With PET-OMat-S (machine-learned potential), we obtain for Pt3CoAl4 (R3) a formation energy from the elements of -0.89 eV/atom.